First-principles data

crystal; symmetry; case; method; remark; result
Hf2Si2O5N2 in non-crystalline form; -; reaction Hf-O + HCl → Hf-Cl + H-O of one molecule with one Hf-O bond, at one 2.02 Å bond picked for a low transition state, with the attacked Hf bonded to 3 O and 2 N, and the leaving O to 1 Si and 1 Hf at an angle of 104° to the bond; r²SCAN+rVV10; "a learned potential made the glass; the attacked bond doesn't fully break"; "transition-state ΔZPE with respect to the free molecule and the bare glass 0.03 eV; zero-point contribution to the energy of reaction (referenced to the isolated molecule and pristine glass) 0.13 eV"
am-Ga2O3; -; "O atom (bonded to 3 Ga; 2.74 Å from the defect) at interstitial H (charge -1; as a hydroxyl; nearest metals Ga at 2.4 Å, Ga at 2.6 Å, Ga at 3.0 Å, Ga at 3.4 Å and Ga at 3.4 Å)"; DFT (r2SCAN); "such values missed their lab check; a learned potential made the glass; metals trap two of the electrons; includes a lasting rearrangement of the glass"; "nuclear quadrupole coupling constant C_Q of ¹⁷O 5.66 MHz; EFG asymmetry parameter η 0.11"
Nb4/MoS2 monolayer, freestanding, with 1 in 16 top S atoms vacant; -; most stable isomer not lying flat on the surface; r²SCAN+rVV10; -; "shortest Nb-Nb distance in the cluster 2.26 Å; shortest distance to a surface S atom 2.45 Å; Q_Bader of the cluster 1.77 e; net Hirshfeld spin moment of the cluster 0.0 μ_B; energy to detach the cluster from the support with its shape held frozen (positive if bound) 8.16 eV"
HfZrO4; Pc, #7; complex of carbon incorporated on the oxygen sublattice and titanium incorporated on the hafnium sublattice (CO–TiHf), polar orthorhombic phase, Hf and Zr in alternate (001) planes, charge -1, spin 1/2, on the O site with 2 Hf and 1 Zr at a mean 2.11 Å, about C1 symmetry, nucleus: Hf with 6 O at 2.04 to 2.27 Å and 1 C at 2.25 Å, 2.25 Å from the atom with the most spin; hybrid DFT (HSE06); this charge is never the stable one; "site spin magnetisation (Voronoi-cell integration) 0.006 electrons; d contribution to the site's PAW-sphere spin magnetisation 0.002 electrons"
initially bare Al(111), then modified (added F: 3.6 per nm²); -; recoil ejection of F from the surface, kick along the outward normal to the F atom, which has 1 F-Al bond to the surface and is outermost, 0.83 nm² cell at 0 K, one trajectory after a recoil of 7.732 eV; r²SCAN molecular dynamics; -; "normal translational energy En of F at time 6.33 fs 6.06 eV; normal translational energy En of F at time 13.78 fs 4.11 eV; normal translational energy En of F at time 21.23 fs 2.89 eV; normal translational energy En of F at time 32.03 fs 1.88 eV; normal translational energy En of F at time 44.91 fs 1.39 eV; normal translational energy En of F at time 59.46 fs 1.14 eV"
gas-phase reaction of copper N,N'-dimethylacetamidinate, Cu(Me-amd), with atomic hydrogen to form Cu(CH3NC(CH3)NCH2) and H2; -; Me-amd: N,N'-dimethylacetamidinate; ωB97X-D3(BJ); -; "activation entropy ΔS‡ at 298 K and 1 bar for the doublet pathway from isolated reactants -116.0 J/(mol K); ΔE_ZPE (doublet TS minus separated reactants) 2.1 kJ/mol"
am-In2O3; -; "O atom (bonded to 4 In; 3.10 Å from the defect) at interstitial H (charge -1; as a hydroxyl; nearest metals In at 2.4 Å, In at 2.6 Å, In at 2.6 Å, In at 2.9 Å and In at 2.9 Å)"; LAK on r²SCAN geometries; "such values missed their lab check; a learned potential made the glass; it may ionize in a larger cell; metals trap two of the electrons, and in HSE06 such forms are almost never as stable as charge +1; includes a lasting rearrangement of the glass; the sign means little, as η is near 1"; nuclear quadrupole coupling constant C_Q of ¹⁷O -1.48 MHz
Si(110) surface with each topmost Si atom bonded to one H atom; -; "etch step (*Si)(*SiH)SiBr2 → the surface without it + SiBr2(g) (SiBr2 leaving; once the site has reacted with 1 HBr), simulation cell of 1.25 nm²"; RPBE//r²SCAN+rVV10; r2SCAN+rVV10 missed its lab check on desorption; "energy of reaction to form the isolated products -0.24 eV; desorption energy of the gas-phase product -0.17 eV"